Relaxed structures from a DFT study of these cases:
- H2O adsorbed on a full inhibitor layer of butanoic acid (bound by nPrCOOH → C4H7O2* + ½ H2; 6.3 per nm²) on bare Ru(0001)
- the reaction C4H7O2* + H2O → nPrCOOH + OH* at a full inhibitor layer of butanoic acid (bound by nPrCOOH → C4H7O2* + ½ H2; 6.3 per nm²) on bare Ru(0001)

They can include metastable forms and reference structures, such as a clean host or a free molecule. Learned potentials proposed many of the starting structures, and made any amorphous part.

A slab (C40H70O20Ru100), relaxed in r2SCAN+rVV10 with the first 50 atoms held:
230
Lattice="13.485 0 0 -6.7425 11.6784 0 0 0 27.5" pbc="T T F"
Ru 0 1.557 6
Ru 2.697 1.557 6
Ru 5.394 1.557 6
Ru 8.091 1.557 6
Ru 10.788 1.557 6
Ru -1.349 3.893 6
Ru 1.348 3.893 6
Ru 4.045 3.893 6
Ru 6.742 3.893 6
Ru 9.439 3.893 6
Ru -2.697 6.229 6
Ru 0 6.229 6
Ru 2.697 6.229 6
Ru 5.394 6.229 6
Ru 8.091 6.229 6
Ru -4.046 8.564 6
Ru -1.349 8.564 6
Ru 1.348 8.564 6
Ru 4.045 8.564 6
Ru 6.742 8.564 6
Ru -5.394 10.9 6
Ru -2.697 10.9 6
Ru 0 10.9 6
Ru 2.697 10.9 6
Ru 5.394 10.9 6
Ru 1.348 0.779 8.126
Ru 4.045 0.779 8.126
Ru 6.742 0.779 8.126
Ru 9.439 0.779 8.126
Ru 12.136 0.779 8.126
Ru 0 3.114 8.126
Ru 2.697 3.114 8.126
Ru 5.394 3.114 8.126
Ru 8.091 3.114 8.126
Ru 10.788 3.114 8.126
Ru -1.349 5.45 8.126
Ru 1.348 5.45 8.126
Ru 4.045 5.45 8.126
Ru 6.742 5.45 8.126
Ru 9.439 5.45 8.126
Ru -2.697 7.786 8.126
Ru 0 7.786 8.126
Ru 2.697 7.786 8.126
Ru 5.394 7.786 8.126
Ru 8.091 7.786 8.126
Ru -4.046 10.121 8.126
Ru -1.349 10.121 8.126
Ru 1.348 10.121 8.126
Ru 4.045 10.121 8.126
Ru 6.742 10.121 8.126
Ru 10.787 1.561 10.25
Ru -1.344 3.884 10.248
Ru 9.433 3.89 10.246
Ru 0.004 6.233 10.246
Ru 2.696 10.903 10.249
Ru 0.007 1.559 10.259
Ru 2.694 1.562 10.252
Ru 5.4 1.555 10.26
Ru 8.085 1.554 10.263
Ru 1.346 3.888 10.261
Ru 4.042 3.894 10.255
Ru 6.746 3.893 10.259
Ru -2.701 6.236 10.253
Ru 2.696 6.232 10.251
Ru 5.401 6.228 10.258
Ru 8.089 6.224 10.262
Ru -4.039 8.565 10.267
Ru -1.345 8.562 10.27
Ru 1.346 8.558 10.261
Ru 4.044 8.564 10.255
Ru 6.748 8.566 10.258
Ru -5.397 10.894 10.264
Ru -2.699 10.897 10.258
Ru 0.003 10.9 10.258
Ru 5.401 10.898 10.258
Ru -1.35 5.442 12.238
Ru 1.351 0.763 12.297
Ru 4.042 0.778 12.261
Ru 6.745 0.794 12.322
Ru 9.463 0.768 12.296
Ru 12.107 0.799 12.289
Ru -0.007 3.137 12.319
Ru 2.713 3.107 12.302
Ru 5.358 3.132 12.295
Ru 8.089 3.1 12.3
Ru 10.787 3.13 12.259
Ru 1.346 5.437 12.295
Ru 9.475 5.43 12.279
Ru 4.045 5.45 12.258
Ru 6.747 5.463 12.319
Ru -2.686 7.735 12.328
Ru 0.016 7.798 12.321
Ru 2.722 7.77 12.301
Ru 5.367 7.806 12.293
Ru 8.081 7.769 12.299
Ru -4.022 10.112 12.305
Ru -1.376 10.14 12.298
Ru 1.353 10.108 12.29
Ru 4.042 10.121 12.259
Ru 6.748 10.14 12.321
O 1.262 0.62 14.346
O 9.85 5.335 14.32
O 7.983 7.599 14.344
O 1.294 9.958 14.337
O 9.675 0.666 14.382
O 11.899 0.938 14.367
O 6.82 1.038 14.402
O 8.013 2.946 14.353
O 2.9 3.028 14.394
O 5.13 3.267 14.378
O -0.041 3.454 14.417
O 1.234 5.303 14.358
O 6.819 5.678 14.41
O 2.94 7.662 14.392
O 0.137 8.031 14.389
O 5.161 7.955 14.375
O -3.819 10.064 14.384
O -1.586 10.254 14.371
O 6.822 10.385 14.401
O -2.618 7.338 14.451
C 0.681 9.029 14.936
C -6.099 11.375 14.947
C 10.785 0.847 14.954
C 7.39 2.024 14.951
C 4.015 3.185 14.965
C 0.59 4.404 14.965
C -3.038 6.264 14.953
C 7.369 6.679 14.951
C 4.048 7.85 14.963
C -2.703 10.177 14.957
H 11.612 3.019 16.132
H 4.875 0.643 16.19
H 4.862 5.327 16.184
H 4.873 10.011 16.184
H 9.885 3.007 16.315
H 3.143 0.629 16.369
C 10.788 1.069 16.436
H 3.134 5.33 16.412
H -1.876 5.367 16.447
C -2.801 5.949 16.411
C 4.048 8.058 16.45
C 0.633 9.131 16.438
H 3.141 9.996 16.366
C -2.698 10.368 16.446
H 1.562 1.707 16.545
C 7.357 2.111 16.457
C 4.024 3.381 16.453
C 0.584 4.501 16.473
H 1.497 6.428 16.48
C 7.343 6.797 16.456
H 8.301 8.697 16.469
H 6.588 8.791 16.538
H 1.551 11.054 16.539
C -6.13 11.477 16.451
H -0.155 1.79 16.573
H 8.299 4.022 16.596
H 6.58 4.095 16.62
H -0.214 6.476 16.619
H -0.166 11.105 16.569
C 10.801 2.571 16.713
H 9.904 5.25 16.716
C 4.06 0.184 16.757
H 8.209 1.533 16.825
H 6.475 1.585 16.821
H 1.445 3.928 16.828
C 4.057 4.874 16.77
H 8.185 6.217 16.845
H 6.453 6.296 16.838
H -0.256 8.607 16.786
H 1.479 8.559 16.828
C 4.059 9.554 16.753
H -5.28 10.899 16.826
H 6.47 10.96 16.824
H 9.909 0.606 16.884
H 11.67 0.606 16.872
H 3.142 2.917 16.895
H 4.903 2.898 16.873
H -0.292 3.986 16.867
H 3.169 7.586 16.89
H 4.931 7.592 16.881
C 7.433 8.233 16.939
H -3.582 9.903 16.883
H -1.82 9.891 16.873
C 0.684 1.222 16.972
C 7.422 3.523 17.007
C 0.661 5.932 16.973
C 0.683 10.551 16.965
H -1.835 7.712 17.143
H -3.568 7.795 17.156
C -2.73 7.13 17.357
C 10.964 2.853 18.199
C 4.217 9.809 18.247
C 4.215 0.437 18.25
C 4.259 5.115 18.259
H 10.749 3.893 18.448
C 0.714 1.264 18.492
H 4.001 1.472 18.52
H -1.506 2.631 18.531
C 7.45 3.526 18.528
C 0.78 6.015 18.486
H 4.105 6.16 18.533
C 7.495 8.329 18.455
C 0.715 10.586 18.485
H 3.998 10.843 18.516
H 5.227 0.207 18.581
H 5.267 4.836 18.565
H 5.232 9.586 18.575
H 10.291 2.226 18.791
H 3.565 4.511 18.85
H 1.751 5.657 18.827
C -2.748 6.701 18.817
H 0.657 7.042 18.844
H 3.544 9.168 18.823
H 7.522 9.369 18.792
H -3.207 11.478 18.824
H 1.562 0.7 18.885
H -0.193 0.825 18.92
H 0.796 2.288 18.868
H 8.311 2.973 18.906
H 6.555 3.053 18.943
H 7.508 4.541 18.93
H 8.382 7.831 18.851
H 6.626 7.853 18.92
H 1.581 10.047 18.872
H -0.175 10.116 18.913
H 0.765 11.61 18.865
H 0.023 5.4 18.979
H 9.829 6.138 19.049
H -1.898 6.061 19.055
H -2.71 7.564 19.485

A slab (C36H64O19Ru100), relaxed in r2SCAN+rVV10 with the first 50 atoms held:
219
Lattice="13.485 0 0 -6.7425 11.6784 0 0 0 27.5" pbc="T T F"
Ru 0 1.557 6
Ru 2.697 1.557 6
Ru 5.394 1.557 6
Ru 8.091 1.557 6
Ru 10.788 1.557 6
Ru -1.349 3.893 6
Ru 1.348 3.893 6
Ru 4.045 3.893 6
Ru 6.742 3.893 6
Ru 9.439 3.893 6
Ru -2.697 6.229 6
Ru 0 6.229 6
Ru 2.697 6.229 6
Ru 5.394 6.229 6
Ru 8.091 6.229 6
Ru -4.046 8.564 6
Ru -1.349 8.564 6
Ru 1.348 8.564 6
Ru 4.045 8.564 6
Ru 6.742 8.564 6
Ru -5.394 10.9 6
Ru -2.697 10.9 6
Ru 0 10.9 6
Ru 2.697 10.9 6
Ru 5.394 10.9 6
Ru 1.348 0.779 8.126
Ru 4.045 0.779 8.126
Ru 6.742 0.779 8.126
Ru 9.439 0.779 8.126
Ru 12.136 0.779 8.126
Ru 0 3.114 8.126
Ru 2.697 3.114 8.126
Ru 5.394 3.114 8.126
Ru 8.091 3.114 8.126
Ru 10.788 3.114 8.126
Ru -1.349 5.45 8.126
Ru 1.348 5.45 8.126
Ru 4.045 5.45 8.126
Ru 6.742 5.45 8.126
Ru 9.439 5.45 8.126
Ru -2.697 7.786 8.126
Ru 0 7.786 8.126
Ru 2.697 7.786 8.126
Ru 5.394 7.786 8.126
Ru 8.091 7.786 8.126
Ru -4.046 10.121 8.126
Ru -1.349 10.121 8.126
Ru 1.348 10.121 8.126
Ru 4.045 10.121 8.126
Ru 6.742 10.121 8.126
Ru 5.398 1.553 10.249
Ru 8.08 1.561 10.248
Ru 9.437 3.884 10.24
Ru 2.696 6.232 10.248
Ru 0.007 10.899 10.25
Ru 2.696 10.907 10.25
Ru 0.001 1.553 10.267
Ru 2.696 1.565 10.254
Ru 10.784 1.562 10.251
Ru -1.348 3.877 10.252
Ru 1.361 3.888 10.259
Ru 4.052 3.89 10.258
Ru 6.749 3.897 10.253
Ru -2.699 6.231 10.25
Ru 0.001 6.236 10.263
Ru 5.397 6.228 10.257
Ru 8.081 6.232 10.256
Ru -4.041 8.565 10.265
Ru -1.344 8.563 10.268
Ru 1.342 8.56 10.263
Ru 4.039 8.569 10.254
Ru 6.745 8.572 10.258
Ru -5.397 10.897 10.267
Ru -2.7 10.897 10.257
Ru 5.399 10.902 10.264
Ru 1.35 0.761 12.311
Ru 4.058 0.776 12.257
Ru 6.735 0.782 12.271
Ru 9.424 0.801 12.301
Ru 12.083 0.787 12.321
Ru 0.052 3.126 12.304
Ru 2.752 3.11 12.322
Ru 5.421 3.096 12.302
Ru 8.086 3.106 12.274
Ru 10.811 3.146 12.302
Ru -1.35 5.426 12.26
Ru 1.353 5.44 12.291
Ru 4.05 5.447 12.261
Ru 6.737 5.46 12.316
Ru 9.439 5.455 12.268
Ru -2.685 7.739 12.318
Ru 0.017 7.808 12.329
Ru 2.718 7.769 12.298
Ru 5.357 7.815 12.291
Ru 8.064 7.778 12.299
Ru -4.02 10.112 12.303
Ru 1.351 10.125 12.292
Ru 4.039 10.128 12.262
Ru 6.746 10.147 12.324
Ru -1.373 10.151 12.301
O 11.062 3.524 14.21
O 9.56 5.544 14.31
O 7.884 7.638 14.342
O 1.286 9.996 14.348
O 1.238 0.613 14.371
O 11.763 0.807 14.43
O 9.519 0.871 14.37
O 5.309 3.031 14.377
O 3.063 3.092 14.43
O 0.208 3.338 14.413
O 1.258 5.315 14.352
O 6.78 5.676 14.398
O -2.596 7.348 14.414
O 2.916 7.659 14.386
O 5.136 7.952 14.373
O 0.141 8.059 14.396
O -3.823 10.055 14.372
O -1.595 10.306 14.389
O 6.817 10.368 14.399
H -1.571 3.148 14.484
C -3.142 6.324 14.918
C 7.323 6.682 14.944
C 0.672 9.061 14.945
C 10.624 0.904 14.98
C 4.2 3.091 14.981
C 0.717 4.359 14.966
C 4.025 7.83 14.962
C -2.717 10.183 14.962
C -6.131 11.364 14.96
H 5.031 5.227 16.168
H -1.863 5.353 16.226
H 4.827 9.975 16.227
H 3.107 0.588 16.298
H 9.379 2.86 16.312
C -2.804 5.907 16.324
H -0.23 1.785 16.412
H 1.558 6.394 16.401
C 7.352 6.74 16.45
C 0.597 9.178 16.444
H 3.094 9.931 16.378
H 4.843 0.606 16.485
C 10.542 1.059 16.476
C 4.276 3.256 16.473
C 0.692 4.452 16.473
C 4.028 8.004 16.452
H 8.333 8.627 16.524
C -2.759 10.318 16.456
H -0.255 11.138 16.496
C -6.23 11.468 16.464
H 3.337 5.187 16.603
H 9.945 5.163 16.628
H 6.62 8.738 16.61
H 1.463 11.132 16.568
H 1.466 1.689 16.733
H 11.055 3.135 16.71
C 3.932 0.117 16.838
H 9.746 0.401 16.824
H 5.193 2.781 16.825
H -0.203 3.947 16.846
H 1.537 3.854 16.829
C 4.308 4.741 16.828
H 8.205 6.135 16.774
H 6.476 6.228 16.843
H -0.13 6.407 16.751
H -0.283 8.631 16.78
C 4.011 9.496 16.777
H -3.648 9.811 16.829
H 6.354 10.943 16.783
H 11.474 0.729 16.93
C 10.206 2.482 16.92
H 3.422 2.773 16.948
H 3.16 7.508 16.889
H 4.924 7.549 16.869
H 1.452 8.639 16.862
H -1.888 9.845 16.903
C 0.585 10.612 16.948
H -5.395 10.905 16.891
C 0.512 1.219 16.978
C 0.795 5.879 16.986
C 7.463 8.157 16.984
H -1.796 7.618 17.119
H -3.522 7.671 17.31
C -2.663 7.004 17.36
C 3.779 0.291 18.341
C 4.68 4.941 18.291
C 4.134 9.736 18.274
C 9.856 2.525 18.401
C 0.237 1.302 18.472
H 5.7 4.597 18.483
C 1.098 5.955 18.474
C 7.533 8.209 18.502
C 0.523 10.677 18.466
H 3.969 10.782 18.537
H 3.643 1.337 18.623
H 8.99 1.892 18.616
H 4.616 5.99 18.59
H 5.124 9.451 18.635
H 12.754 0.859 18.723
H 9.616 3.54 18.723
H 2.092 5.562 18.693
H -3.829 11.411 18.707
H 7.179 0.028 18.823
H 0.226 2.339 18.818
H -1.735 5.686 18.81
C -2.538 6.424 18.761
H 1.06 6.987 18.835
H 3.402 9.137 18.823
H 4.015 4.37 18.945
H 8.411 7.682 18.883
H 7.581 9.239 18.865
H -0.336 10.119 18.852
H 1.418 10.243 18.918
H -2.086 11.595 18.869
H 10.686 2.17 19.018
H 6.656 7.74 18.957
H 0.993 0.769 19.052
H 0.384 5.376 19.065
H 10.024 5.917 19.054
H -2.331 7.196 19.505

A slab (C36H64O19Ru100), relaxed in r2SCAN+rVV10 with the first 50 atoms held:
219
Lattice="13.485 0 0 -6.7425 11.6784 0 0 0 27.5" pbc="T T F"
Ru 0 1.557 6
Ru 2.697 1.557 6
Ru 5.394 1.557 6
Ru 8.091 1.557 6
Ru 10.788 1.557 6
Ru -1.348 3.893 6
Ru 1.348 3.893 6
Ru 4.045 3.893 6
Ru 6.742 3.893 6
Ru 9.44 3.893 6
Ru -2.697 6.228 6
Ru 0 6.228 6
Ru 2.697 6.228 6
Ru 5.394 6.228 6
Ru 8.091 6.228 6
Ru -4.045 8.564 6
Ru -1.348 8.564 6
Ru 1.348 8.564 6
Ru 4.045 8.564 6
Ru 6.742 8.564 6
Ru -5.394 10.9 6
Ru -2.697 10.9 6
Ru 0 10.9 6
Ru 2.697 10.9 6
Ru 5.394 10.9 6
Ru 1.348 0.779 8.126
Ru 4.045 0.779 8.126
Ru 6.742 0.779 8.126
Ru 9.44 0.779 8.126
Ru 12.136 0.779 8.126
Ru 0 3.114 8.126
Ru 2.697 3.114 8.126
Ru 5.394 3.114 8.126
Ru 8.091 3.114 8.126
Ru 10.788 3.114 8.126
Ru -1.348 5.45 8.126
Ru 1.348 5.45 8.126
Ru 4.045 5.45 8.126
Ru 6.742 5.45 8.126
Ru 9.44 5.45 8.126
Ru -2.697 7.786 8.126
Ru 0 7.786 8.126
Ru 2.697 7.786 8.126
Ru 5.394 7.786 8.126
Ru 8.091 7.786 8.126
Ru -4.045 10.121 8.126
Ru -1.348 10.121 8.126
Ru 1.348 10.121 8.126
Ru 4.045 10.121 8.126
Ru 6.742 10.121 8.126
Ru 5.398 1.552 10.248
Ru 8.08 1.561 10.246
Ru -1.339 3.881 10.241
Ru 9.434 3.886 10.24
Ru 2.696 6.232 10.247
Ru 0.007 10.899 10.248
Ru 2.694 10.907 10.25
Ru 0.002 1.55 10.263
Ru 2.699 1.563 10.252
Ru 10.781 1.559 10.252
Ru 1.364 3.891 10.257
Ru 4.055 3.891 10.256
Ru 6.751 3.899 10.25
Ru -2.691 6.229 10.256
Ru -0.006 6.234 10.268
Ru 5.396 6.229 10.258
Ru 8.078 6.235 10.255
Ru -4.041 8.562 10.265
Ru -1.344 8.56 10.272
Ru 1.34 8.558 10.263
Ru 4.037 8.571 10.252
Ru 6.743 8.575 10.256
Ru -5.396 10.895 10.267
Ru -2.699 10.896 10.257
Ru 5.398 10.904 10.263
Ru 1.354 0.76 12.307
Ru 4.061 0.776 12.256
Ru 6.737 0.784 12.269
Ru 9.428 0.806 12.304
Ru 12.083 0.803 12.32
Ru 0.083 3.111 12.296
Ru 2.761 3.108 12.318
Ru 5.429 3.099 12.297
Ru 8.092 3.106 12.271
Ru 10.797 3.161 12.285
Ru -1.374 5.363 12.304
Ru 1.356 5.439 12.292
Ru 4.048 5.449 12.262
Ru 6.732 5.464 12.318
Ru 9.42 5.463 12.275
Ru -2.688 7.739 12.322
Ru 0.009 7.801 12.336
Ru 2.714 7.771 12.296
Ru 5.351 7.822 12.288
Ru 8.055 7.788 12.296
Ru -4.018 10.106 12.302
Ru 1.345 10.121 12.291
Ru 4.035 10.135 12.262
Ru -1.374 10.152 12.3
Ru 6.74 10.155 12.324
O -2.059 4.125 13.997
O 9.486 5.587 14.335
O 7.847 7.674 14.335
O 1.28 9.998 14.343
O 1.255 0.62 14.369
O 9.539 0.874 14.375
O 11.783 0.954 14.43
O 5.345 3.04 14.374
O 3.099 3.089 14.426
O 0.325 3.308 14.432
H -1.31 3.616 14.355
O 1.327 5.312 14.355
O 6.746 5.71 14.399
O -2.652 7.381 14.412
O 2.906 7.675 14.385
O 5.121 7.991 14.369
O 0.128 8.066 14.41
O -3.827 10.069 14.374
O -1.599 10.323 14.387
O 6.788 10.404 14.402
C -3.201 6.366 14.927
C 7.287 6.72 14.94
C 0.664 9.07 14.949
C 10.644 0.965 14.981
C 4.236 3.102 14.978
C 0.807 4.351 14.975
C 4.012 7.866 14.959
C -2.722 10.207 14.961
C -6.135 11.388 14.961
H 5.042 5.26 16.146
H 9.462 2.994 16.211
H -1.908 5.421 16.237
H 4.826 10.022 16.199
H 3.109 0.631 16.292
C -2.845 5.98 16.338
H -0.216 1.819 16.415
H 1.563 6.434 16.394
C 7.317 6.785 16.445
C 4.015 8.059 16.447
C 0.601 9.21 16.448
H 3.093 9.996 16.365
H 4.847 0.645 16.467
C 10.554 1.159 16.469
H 11.164 3.218 16.532
C 4.307 3.284 16.467
C 0.747 4.468 16.48
H 8.318 8.662 16.512
C -2.76 10.36 16.454
H -0.251 11.172 16.475
H 1.469 11.166 16.524
C -6.232 11.498 16.465
H 3.35 5.209 16.586
H 6.607 8.789 16.61
H 1.478 1.713 16.731
H 9.904 5.254 16.682
H -0.125 6.405 16.745
C 3.937 0.16 16.827
H 9.721 0.56 16.838
C 10.294 2.623 16.818
H 5.227 2.82 16.827
H -0.15 3.956 16.839
C 4.325 4.772 16.811
H 8.161 6.169 16.77
H 6.436 6.286 16.843
H -0.273 8.667 16.806
C 4.01 9.556 16.758
H -3.649 9.858 16.835
H 6.349 10.981 16.787
H 11.468 0.812 16.946
H 3.456 2.797 16.944
H 1.59 3.886 16.868
H 3.147 7.572 16.891
H 4.91 7.605 16.867
H 1.463 8.681 16.864
H -1.888 9.89 16.903
C 0.595 10.654 16.925
H -5.4 10.929 16.891
C 0.522 1.249 16.979
C 0.813 5.902 16.981
H -1.825 7.723 17.004
C 7.446 8.2 16.978
C -2.668 7.114 17.326
H -3.538 7.768 17.294
C 3.794 0.334 18.332
C 9.994 2.788 18.301
C 4.697 4.981 18.273
C 4.148 9.804 18.253
C 0.554 10.748 18.443
C 0.253 1.332 18.474
H 5.721 4.648 18.463
C 1.117 5.99 18.468
C 7.527 8.248 18.495
H 3.993 10.853 18.511
H 3.667 1.381 18.617
H 9.111 2.209 18.583
H 9.806 3.831 18.56
H 4.624 6.03 18.57
H 5.138 9.514 18.607
H 12.766 0.9 18.729
H 2.127 5.636 18.684
C -2.459 6.608 18.745
H -3.815 11.459 18.702
H 7.229 0.106 18.78
H 0.256 2.368 18.823
H -1.636 5.893 18.792
H 1.037 7.017 18.833
H 3.416 9.215 18.813
H -0.307 10.209 18.85
H 10.829 2.44 18.916
H 4.039 4.406 18.93
H 8.4 7.707 18.869
H 7.592 9.276 18.862
H 1.448 10.31 18.89
H -2.07 11.631 18.853
H 6.646 7.789 18.954
H 1.005 0.789 19.051
H 0.429 5.379 19.06
H -3.353 6.098 19.114
H -2.236 7.425 19.435
